Calculated properties

Calculations on a Fe substitutional on Co (Fe(Co)) (next to 9 Co and 3 Ni) in Cu3Ni2Co3 (space group R3m) (with 8.33% iron) with r2SCAN meta-GGA yield a DOS within ~0.4 eV of EF of 0.778 states/eV per atom, a spin polarisation in the vicinity of the Fermi level of -58.86 %, a total magnetic moment per cell of 26.89 Bohr magnetons and a maximum spin magnetic moment on a single atom of 2.988 Bohr magnetons.